First-principles data

When RbCe2Se6 (Immm) is calculated with r2SCAN+rVV10, the band centre from the Fermi level (filled shells, Se 4p) is -2.66 eV.